DFT results

| Formula | Space group | Case | Functional | Ionization potential [eV] |
|---|---|---|---|---|
| barium manganese tin oxide (Ba₄MnSn₃O₁₂) | Im3̄m, No. 229 | (211) slab, outermost layer half a plane of O, subsurface Ba₂Sn₂O₂, from the bulk band edges | HSE06 | 7.04 |
| (010)-oriented olivine-type GaYCaO₄ surface | - | outermost layer half a plane of Ca, subsurface O, from the bulk band edges | r2SCAN | 5.85 |
| (110)-oriented ordered In₀.₂₅Ga₀.₇₅As surface | P4̄3m, No. 215 | outermost layer InGaAs₂, subsurface Ga₂As₂, from the bulk band edges | r2SCAN+rVV10 | 5.04 |
| Ti2Pt2AlSb | I-42d | (101) surface, ending in TiSb over Pt, from the bulk band edges | HSE06 | 4.72 |